Compound	Case	Functional	Remark	Standard Gibbs energy change at 25 °C [kJ mol⁻¹]
aqueous conversion of [HfCl3(H2O)4]⁺ (pentagonal bipyramidal, singlet) to [HfCl3(H2O)5]⁺ (dodecahedral, singlet)	mass-balanced with liquid-phase water	LC-ωPBE-D3(BJ)/SMD//B3LYP-D4 with no outer waters	not checked against measurements	20.7
aqueous conversion of [Co(C2H4NO2)(OH)(H2O)3]⁺ (octahedral, singlet, ligand bound by 1 amine N and 1 carboxyl O) to [Co(C2H4NO2)(OH)(H2O)3]⁺ (octahedral, quintet, ligand bound by 1 amine N and 1 carboxyl O)	ligand, in any protonation state: glycinate	PBE0-D3(BJ)/SMD//B3LYP-D4 with no outer waters	not checked against measurements	0.9
aqueous conversion of [LaCl2(OH)(H2O)4] (distorted pentagonal bipyramidal, singlet) to [LaCl2(OH)(H2O)5] (dodecahedral, singlet)	mass-balanced with liquid-phase water	r2SCAN-D4/SMD//B3LYP-D4 with no outer waters	not checked against measurements	2.5
aqueous conversion of [Ru(C4H3O6)(OH)(H2O)2] (octahedral, triplet, ligand bound by 1 alcohol O and 2 carboxyl O, protonated at alcohol O) to [Ru(C4H4O6)(OH)2(H2O)2] (octahedral, singlet, ligand bound by 1 alcohol O and 1 carboxyl O, protonated at alcohol O and carboxyl O)	balanced by liquid water; ligand, in any protonation state: L-tartrate	r2SCAN-D4/SMD//B3LYP-D4 with no outer waters	not checked against measurements	28.6
aqueous conversion of [WO2(C2H4NO2)(OH)2]⁻ (distorted octahedral, singlet, ligand bound by 1 O on N and 1 carbonyl O, protonated at amide N) to [WO3(C2H4NO2)]⁻ (trigonal bipyramidal, singlet, ligand bound by 1 O on N and 1 carbonyl O, protonated at amide N)	balanced by liquid water; ligand, in any protonation state: acetohydroxamate	PBE0-D3(BJ)/SMD//B3LYP-D4 with no outer waters	not checked against measurements	-3.6
aqueous conversion of [VO(SO4)(H2O)4] (distorted octahedral, doublet, ligand bound by 1 sulfuryl O) to [VO(SO4)(H2O)3] (octahedral, doublet, ligand bound by 2 sulfuryl O)	balanced by liquid water; ligand, in any protonation state: sulfate	LC-ωPBE-D3(BJ)/SMD//B3LYP-D4 with no outer waters	not checked against measurements	-1.2
aqueous conversion of [Zn(C3H4N2)2(OH)(H2O)]⁺ (distorted tetrahedral, singlet, ligand bound by 2 ring N, protonated at ring N ×2) to [Zn(C3H4N2)2(OH)(H2O)2]⁺ (trigonal bipyramidal, singlet, ligand bound by 2 ring N, protonated at ring N ×2)	balanced by liquid water; ligand, in any protonation state: imidazole	r2SCAN-D4/SMD//B3LYP-D4 with no outer waters	not checked against measurements	10.6
aqueous conversion of [Cd(C6H4O2)(OH)(H2O)2]⁻ (square pyramidal, singlet, ligand bound by 2 phenolic O) to [Cd(C6H4O2)(OH)(H2O)]⁻ (tetrahedral, singlet, ligand bound by 2 phenolic O)	balanced by liquid water; ligand, in any protonation state: catecholate	ωB97M-V/SMD//B3LYP-D4 with 12 explicit outer waters and a learned potential's vibrations	not checked against measurements; unsure by about 10 kJ/mol	28.0
the aqueous conversion of [Pb(C3H4N2)2(H2O)4]²⁺ (distorted pentagonal pyramidal, singlet, ligand bound by 2 ring N, protonated at ring N ×2) to [Pb(C3H4N2)2(H2O)3]²⁺ (square pyramidal, singlet, ligand bound by 2 ring N, protonated at ring N ×2)	balanced by liquid water; ligand, in any protonation state: pyrazole	LC-ωPBE-D3(BJ)/SMD//B3LYP-D4 with no outer waters	not checked against measurements	-16.6
aqueous conversion of [Ce(C3H2O4)2(OH)(H2O)2]²⁻ (distorted pentagonal bipyramidal, doublet, ligand bound by 4 carboxyl O) to [Ce(C3H2O4)2(OH)(H2O)]²⁻ (octahedral, doublet, ligand bound by 4 carboxyl O)	balanced by liquid water; ligand, in any protonation state: malonate	ωB97M-V/SMD//B3LYP-D4 with no outer waters	not checked against measurements	-0.3
aqueous conversion of [Cr(C2H4NO2)2(H2O)2]⁺ (octahedral, quartet, ligand bound by 2 amine N and 2 carboxyl O) to [Cr(C2H4NO2)(C2H5NO2)(OH)(H2O)2]⁺ (octahedral, quartet, ligand bound by 1 amine N and 2 carboxyl O, protonated at amine N)	balanced by liquid water; ligand, in any protonation state: glycinate	LC-ωPBE-D3(BJ)/SMD//B3LYP-D4 with no outer waters	not checked against measurements	33.4
aqueous conversion of [Zn(C6H15NO3)(H2O)2]²⁺ (distorted octahedral, singlet, ligand bound by 3 alcohol OH and 1 amine N, protonated at coordinated alcohol O ×3) to [Zn(C6H15NO3)(H2O)3]²⁺ (octahedral, singlet, ligand bound by 2 alcohol OH and 1 amine N, protonated at alcohol O and coordinated alcohol O ×2)	balanced by liquid water; ligand, in any protonation state: triethanolamine	PBE0-D3(BJ)/SMD//B3LYP-D4 with no outer waters	not checked against measurements	7.6
the aqueous conversion of [Ba(HO2)(H2O)8]⁺ (capped square antiprismatic, singlet, ligand bound by 1 OH, protonated at coordinated O) to [Ba(H2O2)(OH)(H2O)6]⁺ (dodecahedral, singlet, ligand bound by 1 OH, protonated at O and coordinated O)	balanced by liquid water; ligand, in any protonation state: peroxide	ωB97M-V/SMD//B3LYP-D4 with 12 explicit outer waters and a learned potential's vibrations	not checked against measurements; unsure by about 10 kJ/mol	14.0
aqueous conversion of [In(C2H3O2)3(H2O)3] (octahedral, singlet, ligand bound by 3 carboxyl O) to [In(C2H3O2)3(H2O)] (capped trigonal prismatic, singlet, ligand bound by 6 carboxyl O)	balanced by liquid water; ligand, in any protonation state: acetate	r2SCAN-D4/SMD//B3LYP-D4 with no outer waters	not checked against measurements	-6.1
aqueous conversion of [Mn(C6H5O7)(OH)(H2O)4]²⁻ (distorted octahedral, sextet, ligand bound by 1 carboxyl O, protonated at alcohol O) to [Mn(C6H5O7)(OH)]²⁻ (tetrahedral, sextet, ligand bound by 1 alcohol OH and 2 carboxyl O, protonated at coordinated alcohol O)	balanced by liquid water; ligand, in any protonation state: citrate	r2SCAN-D4/SMD//B3LYP-D4 with no outer waters	not checked against measurements	-24.3
aqueous conversion of [Bi(C2H3O2)(OH)(H2O)4]⁺ (pentagonal pyramidal, singlet, ligand bound by 1 carboxyl O) to [Bi(C2H3O2)(OH)(H2O)3]⁺ (pentagonal pyramidal, singlet, ligand bound by 2 carboxyl O)	balanced by liquid water; ligand, in any protonation state: acetate	ωB97M-V/SMD//B3LYP-D4 with no outer waters	not checked against measurements	-13.7